Calculated properties

| Compound | Symmetry | Functional | Remark | N K-edge XANES first-peak cross section (BSE) [Mb] |
|---|---|---|---|---|
| H8K2N4Zn | P-1, #2 | the Bethe-Salpeter equation for an X-ray absorption spectrum (on r²SCAN's bands) | at one of N's 4 sites | 1.14 |
| beta-NOTa | - | the Bethe-Salpeter equation for an X-ray absorption spectrum (on r²SCAN's bands) | - | 1.34 |
| BaN3W | P21/c, #14 | the Bethe-Salpeter equation for an X-ray absorption spectrum (on r²SCAN's bands) | at one of N's 3 sites | 2.28 |
| AlIn2N3 | Cmc21, #36 | the Bethe-Salpeter equation for an X-ray absorption spectrum (on r²SCAN's bands) | at one of N's 2 sites | 2.28 |